compound & symmetry & case & functional & theoretical lowest direct bandgap [eV] \\
\hline
Y4S2TeSeH4 & C2/m & on the lattice of La4S2TeSeH4 & DFT-HSE06 & 2.511 \\
wolframite-type O$_{4}$ScTa & - & +1% uniaxial deformation along [100] & optB88-vdW & 4.127 \\